When Cu1 Ir2 K1 O6 in P-31m is calculated with DFT (r2SCAN), the average surface energy γ$_{avg}$ of the Wulff particle is 0.55 J m-2, the Wulff shape flatness is 2.5, the elongation of the Wulff shape is 1 and the 5 nm particle formation energy is -0.880 eV/atom.

We ran DFT (r2SCAN) on Li1 Mg2 Zn3 in P6$_3$/mmc (face: (0 0 1)) and found that its average surface energy γ$_{avg}$ of the Wulff particle is 0.91 J m-2, its largest {hkl} Wulff area fraction is 32 %, its Wulff shape flatness is 1.11, its elongation of the Wulff shape is 1, its Wadell sphericity of the Wulff polyhedron is 0.97 and its 5 nm particle formation energy is -0.052 eV/atom.

We ran DFT (r2SCAN) on Ba2 Hf2 O9 Rb1 Ta1 in Cmcm and found that its average surface energy γ$_{avg}$ of the Wulff particle is 0.38 J m-2, its largest {hkl} Wulff area fraction is 74 %, its Wulff shape flatness is 5.89, its elongation of the Wulff shape is 1.04, its Wadell sphericity of the Wulff polyhedron is 0.56 and its 5 nm particle formation energy is -3.287 eV/atom.

We ran DFT (r2SCAN) on Hf3 N4 Sc1 in Pm-3m and found that its average surface energy γ$_{avg}$ of the Wulff particle is 1.62 J m-2, its largest {hkl} Wulff area fraction is 100 %, its Wulff shape flatness is 1, its elongation of the Wulff shape is 1, its Wadell sphericity of the Wulff polyhedron is 0.81 and its 5 nm particle formation energy is -1.833 eV/atom.

When Fe2 Hg3 Mn2 Rh5 in Pmmm is calculated with DFT (r2SCAN), the average surface energy γ$_{avg}$ of the Wulff particle is 0.75 J m-2, the largest {hkl} Wulff area fraction is 67 %, the Wulff shape flatness is 3.98, the elongation of the Wulff shape is 1, the Wadell sphericity of the Wulff polyhedron is 0.67 and the 5 nm particle formation energy is -0.082 eV/atom.

When Bi8 Ca1 K3 Ni6 Sc6 Se3 Y3 in P3m1 (face: (0 1 9)) is calculated with r2SCAN+rVV10, the average surface energy γ$_{avg}$ of the Wulff particle is 0.47 J m-2, the largest {hkl} Wulff area fraction is 69 %, the Wulff shape flatness is 4.19, the elongation of the Wulff shape is 1, the Wadell sphericity of the Wulff polyhedron is 0.65 and the 5 nm particle formation energy is -0.832 eV/atom.

When CsBiHf2S6 in C2/m is calculated with r2SCAN+rVV10, the average surface energy γ$_{avg}$ of the Wulff particle is 0.33 J m-2, the largest {hkl} Wulff area fraction is 31 %, the Wulff shape flatness is 1.12, the elongation of the Wulff shape is 1.35, the Wadell sphericity of the Wulff polyhedron is 0.87 and the 5 nm particle formation energy is -1.352 eV/atom.

We ran DFT (PBEsol) on wurtzite GaP in P63mc and found that its average surface energy γ$_{avg}$ of the Wulff particle is 0.85 J m-2, its largest {hkl} Wulff area fraction is 40 % and its Wulff shape flatness is 1. Measurements on GaP (zinc-blende, F-43m) find a surface energy of 1.9 J/m² ((110) face).

When La in P4$_1$32 is calculated with r2SCAN+rVV10, the average surface energy γ$_{avg}$ of the Wulff particle is 0.87 J m-2, the Wulff shape flatness is 1, the elongation of the Wulff shape is 1, the Wadell sphericity of the Wulff polyhedron is 0.99 and the 5 nm particle formation energy is 0.315 eV/atom.

We ran r2SCAN+U on Cu3B7O12 in F-43c and found that its average surface energy γ$_{avg}$ of the Wulff particle is 0.58 J m-2, its largest {hkl} Wulff area fraction is 100 %, its Wulff shape flatness is 1, its elongation of the Wulff shape is 1, its Wadell sphericity of the Wulff polyhedron is 0.90 and its 5 nm particle formation energy is -2.127 eV/atom.

We ran DFT (r2SCAN) on Fe4 Mo1 Sb4 in I4/m and found that its average surface energy γ$_{avg}$ of the Wulff particle is 0.53 J m-2, its largest {hkl} Wulff area fraction is 77 %, its Wulff shape flatness is 1, its elongation of the Wulff shape is 2.48, its Wadell sphericity of the Wulff polyhedron is 0.79 and its 5 nm particle formation energy is 0.190 eV/atom.

When AgAlS2 in P-4m2 (face: (0 0 1)) is calculated with r2SCAN+rVV10, the average surface energy γ$_{avg}$ of the Wulff particle is 0.69 J m-2, the largest {hkl} Wulff area fraction is 58 %, the Wulff shape flatness is 1.18, the elongation of the Wulff shape is 1, the Wadell sphericity of the Wulff polyhedron is 0.93 and the 5 nm particle formation energy is -0.746 eV/atom.